Q: What does r²SCAN give for a beryllium atom occupying a carbon lattice site (Be_{C}) in 4H-silicon carbide (space group P6₃mc) (substitutional site 2a, coordination number 4 with Si ligands, mean bond length at the site 1.89 Å) (remark: this charge state isn't settled)?
A: The Bader charge of the Be atom (defect charge +1) is 1.33 e.

Q: What does r2SCAN+rVV10 give for a neutral Be atom on Ga's site in clean GaN(0001)-2×2 with Ga adatoms (1.05 nm² cell) (remark: includes a rearrangement of the surface; the polar slab has an unscreened field)?
A: The Bader charge of the Be atom (in the top atomic layer (a site that bears an adatom)) is 1.73 e.

Q: What does r²SCAN give for a beryllium atom occupying an indium lattice site (Be_{In}) in bixbyite indium sesquioxide (Wyckoff 24d, CN = 6 (O), d_avg = 2.19 Å)?
A: The Bader charge of the Be atom (defect charge +3) is 1.76 e, the Bader charge of the Be atom (defect charge +2) is 1.76 e, the Bader charge of the Be atom (defect charge +1) is 1.77 e and the Bader charge of the Be atom (defect charge -1) is 1.77 e.

Q: What does r²SCAN give for a beryllium atom occupying a zirconium lattice site (Be_{Zr}) in m-zirconium oxide (remark: this charge state isn't settled)?
A: The Bader charge of the Be atom (defect charge +2) is 1.77 e, the Bader charge of the Be atom (defect charge +1) is 1.76 e and the Bader charge of the Be atom (defect charge -2) is 1.76 e.

Q: What does r²SCAN give for a beryllium atom occupying a silicon lattice site (Be_{Si}) in zinc blende GeSi?
A: The Bader charge of the Be atom (defect charge -2) is 1.49 e.

Task: estimate the r²SCAN result for a beryllium atom occupying a silicon lattice site (Be_{Si}) in α-silicon nitride (6c Wyckoff site, 4 N neighbors, mean distance 1.73 Å).
Answer: Bader charge of the Be atom (defect charge 0) 1.74 e, Bader charge of the Be atom (defect charge -1) 1.74 e and Bader charge of the Be atom (defect charge -2) 1.74 e

Q: What does r²SCAN give for a substitutional beryllium impurity (Be_{C}) in carbon (space group Fd3̄m) (remark: this charge state isn't settled)?
A: The Bader charge of the Be atom (defect charge 0) is 1.62 e.

Q: What does r²SCAN give for a beryllium atom occupying a gallium lattice site (Be_{Ga}) in ZB gallium(III) arsenide?
A: The Bader charge of the Be atom (defect charge -1) is 1.57 e.

Q: What does r²SCAN give for Be on Si's site in α-quartz SiO2 (space group P3221) (remark: this charge state isn't settled)?
A: The Bader charge of the Be atom (defect charge +3) is 1.78 e, the Bader charge of the Be atom (defect charge +2) is 1.77 e and the Bader charge of the Be atom (defect charge 0) is 1.77 e.

Q: What does r²SCAN give for a beryllium atom occupying a hafnium lattice site (Be_{Hf}) in o-hafnium dioxide (space group Pca2₁)?
A: The Bader charge of the Be atom (defect charge 0) is 1.77 e and the Bader charge of the Be atom (defect charge -2) is 1.76 e.